We ran r²SCAN + T-matrix on Sr_C in diamond (C) (q = +1, spin state 2S = 3) (remark: not checked against measurements; leaves out scattering by the defect's spin or reorientation) and found that its lowest resonant phonon-scattering frequency (sharp or broad, from the scattering phase shifts) is 3.8 THz. We ran HSE06 (partly with r²SCAN force constants) + T-matrix on Hf on Ga's site in wurtzite GaN (space group P63mc) (charge +1) (remark: not checked against measurements; the defect's scattering is probably a little low; a charged defect's resonance can depend on the cell's size; from a small supercell, whose images affect the defect strongly) and found that its lowest resonant phonon-scattering frequency (sharp or broad, from the scattering phase shifts) is 3.1 THz.